First-principles data

Zn2SnO4 (P4122) with W on 6.25% of the Sn sites (7.7×10²⁰ cm⁻³), periodic array of neutral dopants, at the undoped r2SCAN lattice, no spin-orbit coupling by TASK on r²SCAN geometries (remark: not checked against measurements; dopant states pin the Fermi level, so the carrier count is an estimate) → atom-projected weight of W at the conduction band edge E_C 13 %, CBM spin splitting (minority − majority) 0.000 eV